First-principles data

Task: estimate the vdW-DF-cx result for marcasite-type OsP2 (Pnnm).
Answer: calculated band gap 0.8 eV
When it is measured, the optical gap is 1.2 eV (ceramic, 298 K, approximate, sintered sample, diffuse reflectance).

Q: What does HSE06+D3 give for Na3WO4Cl (P4/nmm, #129)?
A: The calculated band gap is 6.4 eV.